First-principles data

SevenNet-0 (machine-learned potential) predicts that Au3Zn2 in Immm (on the lattice of Au3Cu2) (remark: doubtful: it relaxed to a cell whose proportions differ from the given one's by over 8%) has a lowest zone-center optical phonon frequency (negative if imaginary) of 31.61 cm^-1.
DFT-PBEsol predicts that Pd5Tl in Cmmm has a lowest zone-center optical phonon frequency (negative if imaginary) of 99.58 cm^-1.